First-principles data

When a Zn atom (bonded to 5 O; 3.70 Å from the defect) at an O vacancy with one H 2.6 Å away (charge +1; as H on metal; the missing O was bonded to 1 In and 3 Zn; the metals nearest to the vacant site are Zn at 2.4 Å, Zn at 2.6 Å, Zn at 2.7 Å, In at 2.9 Å and Zn at 3.1 Å) in amorphous In-Zn-O with In:Zn = 1:5 is calculated with r2SCAN (remark: such values missed their lab check; a learned potential made the glass; includes a lasting rearrangement of the glass), the ⁶⁷Zn quadrupolar coupling constant C_Q is -21.4 MHz and the EFG tensor asymmetry is 0.46.
When a Zn atom (neighbours O at 1.93, 1.97 and 2.00 Å; H at 1.68 Å; nearest metal Zn at 2.77 Å; 1.68 Å from the defect) at an O vacancy holding one H (charge +1; as H on metal; the missing O was bonded to 1 In and 2 Zn; nearest metals Zn at 1.7 Å, Zn at 1.9 Å, In at 2.2 Å, Zn at 3.3 Å and Zn at 3.5 Å) in amorphous In-Zn-O with In:Zn = 1:1 is calculated with HSE06 on r2SCAN geometries (remark: such values missed their lab check; a learned potential made the glass), the ⁶⁷Zn quadrupolar coupling constant C_Q is 17.3 MHz and the EFG tensor asymmetry is 0.52.
We ran HSE06 on r2SCAN geometries on a Zn atom (bonded to 5 O; 3.40 Å from the defect) at interstitial H (charge -1; as H on metal; nearest metals Zn at 1.6 Å, Zn at 1.7 Å, In at 3.1 Å, In at 3.4 Å and Zn at 3.4 Å) in amorphous indium gallium zinc oxide with an atomic ratio of In:Ga:Zn = 5:1:6 (remark: such values missed their lab check; a learned potential made the glass; usually not the lowest form at this charge; includes a lasting rearrangement of the glass) and found that its ⁶⁷Zn quadrupolar coupling constant C_Q is -9.5 MHz.
When a Zn atom (bonded to 4 O; 2.63 Å from the defect) at interstitial H (charge -1; as a hydroxyl; nearest metals Ga at 2.2 Å, Ga at 2.5 Å, Zn at 2.6 Å, Zn at 2.6 Å and Zn at 2.9 Å) in amorphous Ga-Zn oxide (Ga:Zn = 1:5) is calculated with r2SCAN (remark: such values missed their lab check; a learned potential made the glass; it may ionize in a larger cell; metals trap two of the electrons, and in HSE06 such forms are almost never as stable as charge +1), the ⁶⁷Zn quadrupolar coupling constant C_Q is 7.1 MHz and the EFG tensor asymmetry is 0.40.
When a Zn atom (bonded to 5 O; 2.76 Å from the defect) at interstitial H (charge -1; as a hydroxyl; nearest metals In at 2.5 Å, Zn at 2.6 Å, In at 2.7 Å, In at 2.7 Å and Zn at 2.8 Å) in amorphous indium gallium zinc oxide with an atomic ratio of In:Ga:Zn = 1:2:1 is calculated with r2SCAN (remark: such values missed their lab check; a learned potential made the glass; it may ionize in a larger cell; metals trap two of the electrons, and in HSE06 such forms are almost never as stable as charge +1; includes a lasting rearrangement of the glass), the ⁶⁷Zn quadrupolar coupling constant C_Q is 27.5 MHz and the EFG tensor asymmetry is 0.77.
We ran HSE06 on r2SCAN geometries on a Zn atom (bonded to 4 O at 1.92 to 1.98 Å) (the lower in coupling of 2 such) in amorphous Ga-Zn oxide (Ga:Zn = 1:2) (defect-free, quenched sample 6) (remark: such values missed their lab check; a learned potential made the glass) and found that its ⁶⁷Zn quadrupolar coupling constant C_Q is 8.1 MHz.
We ran LAK on r2SCAN geometries on a Zn atom (bonded to 4 O; to 5 O without the defect; 2.46 Å from the defect) at an O vacancy holding two H (charge +2; as one H on metal and a hydroxyl; the missing O was bonded to 2 Ga and 2 Zn; nearest metals Ga at 1.7 Å, Ga at 2.3 Å, Zn at 2.4 Å, Zn at 2.5 Å and Ga at 3.5 Å) in amorphous Ga-Zn-O with Ga:Zn = 2:1 (remark: such values missed their lab check; a learned potential made the glass) and found that its ⁶⁷Zn quadrupolar coupling constant C_Q is 13.7 MHz.
When a Zn atom (bonded to 4 O and 1 H; to 4 O without the defect; 2.00 Å from the defect) at interstitial H (charge -1; as H on metal; nearest metals In at 1.8 Å, Ga at 2.0 Å, Zn at 2.0 Å, Ga at 2.8 Å and Ga at 3.1 Å) in amorphous indium gallium zinc oxide with an atomic ratio of In:Ga:Zn = 3:2:1 is calculated with r2SCAN (remark: such values missed their lab check; a learned potential made the glass; usually not the lowest form at this charge), the ⁶⁷Zn quadrupolar coupling constant C_Q is -13.0 MHz and the EFG tensor asymmetry is 0.43.